Calculated properties

| compound | space group | system | theory | remark | result |
|---|---|---|---|---|---|
| Sn2Ge3SSe4 | Cm | antimony-on-tin substitution (Sb_Sn) (next to 6 Se), site fraction 1/6 | HSE | - | calculated E_gap (HOMO-LUMO) 0.000 eV |
| UBiTe | P4/nmm | (100) surface, 10.9 Å film | GGA-PBEsol | - | E_vac − E_F 3.93 eV |
| Ba2CdSe2F2 | P-4m2 | neutral Ba interstitial, 28-atom cell, from the pure elements | HSE | doubtful: it includes the strain energy of another functional's geometry | formation enthalpy 0.30 eV |
| LaMnSiN | P4/nmm | Fe substituting for Mn, 1 in 8 | PET-OMat-S (machine-learned potential) | - | ΔE_sub -0.04 eV |
| VSnSSe3 | Pm | 2D form, 1L | r²SCAN | - | electronic DOS in a window of about ±0.2 eV centered on the Fermi energy 0.342 states/eV per atom; DOS spin polarization near E_F 57.12 %; largest atomic spin magnetic moment 1.295 μB |
| Cd2ZnSe3 | Imm2 | (010) surface, 6.3 Å film | r²SCAN | - | electron affinity 3.79 eV |
| In5Al3As2Sb6 | Pm | Se substituting for As (next to 3 Al and 1 In), 1 in 4 | GGA-PBEsol | doubtful | ΔE_sub -0.05 eV |
| BaMg5Al2 | Immm | - | GGA-PBEsol | - | electronic DOS in a window of about ±0.4 eV centered on the Fermi energy 0.438 states/eV per atom |
| CaLa4Y | P4/mmm | - | mBEEF | doubtful: it includes the strain energy of another functional's geometry | E_f 0.02 eV/atom |
| NbS | P3m1 | Ag substituting for Nb, 1 in 18 | r2SCAN+SOC | - | electronic DOS in a window of about ±0.4 eV centered on the Fermi energy 0.545 states/eV per atom |
| Zr3TaPt2Ge4 | Cm | - | r²SCAN | - | Debye temperature derived from elastic moduli 288.2 K |
| Cd3SeTe2 | Cc | (010) surface, 20.2 Å film | HSE | - | surface energy 0.27 J m-2 |
| La4Cu2O | I4/mmm | sulfur-on-oxygen substitution (S_O), site fraction 1/5 | r2SCAN+D4 | - | ΔE_sub 2.72 eV |
| Ca3Pt3NiPd2Ge6 | F222 | - | GGA-PBEsol | - | mass per unit volume 8.638 g/cm³; avg. NN distance r_NN 2.580 Å; lattice parameter a 6.000 Å; unit cell dimension b 10.07 Å; c-axis length 17.98 Å; average distance from Pd to its 4 nearest neighbors 2.521 Å |
| α-dicobalt silicide (110) | - | 4.4 Å thick film | r²SCAN | - | E_vac − E_F 4.60 eV |
| Ag2AlGaS4 | C2 | - | PBEsol+D3 | - | calculated electronic band gap 1.63 eV |
| double perovskite Sr2AlTaO6 | Fm-3m | Ca substituting for Sr, 1 in 8 | evGW@r2SCAN | - | calculated largest energy gap near the Fermi level 6.100 eV; calculated E_gap (HOMO-LUMO) 6.100 eV |
| Ba3LaAg4 (110) | P4/mmm | 13.9 Å thick film | HISS | - | E_vac − E_F 2.47 eV |
| Ga7PAs6 | R3m | neutral Ga-on-As antisite (site 6 of 6), 42-atom cell, from the pure elements | LDA | doubtful: it includes the strain energy of another functional's geometry | formation enthalpy 1.94 eV |
| Ba2AuP (11-20) | R3m | 9.1 Å thick film | BEEF-vdW | - | ionisation energy 3.03 eV |
| Ca3Ni2O6 | I4/mmm | - | GGA-PBEsol | - | volume per atom 11.5 A^3/atom |
| In5Sn | R32 | neutral indium vacancy (V_In) (next to 9 In and 3 Sn), 24-atom supercell, Sn-rich conditions | MACE-MPA-0 (machine-learned potential) | - | formation enthalpy 0.34 eV |
| Ni6Zn2Ge | P-62m | - | r²SCAN | - | lattice parameter a 6.775 Å; c-axis length 2.571 Å; mass per unit volume 9.027 g/cm³; avg. NN distance r_NN 2.417 Å; shortest interatomic distance 2.378 Å |
| AlB2-type HfB2 | P6/mmm | Cr substituting for Hf, 25% Cr | rVV10 | - | electronic DOS in a window of about ±0.4 eV centered on the Fermi energy 0.330 states/eV per atom |